## (110)-oriented AlCl₃ surface (C2/m, monoclinic), Cl termination above Al, from the bulk band edges
r2SCAN+rVV10 results
E_vac − E_VBM: 9.23 eV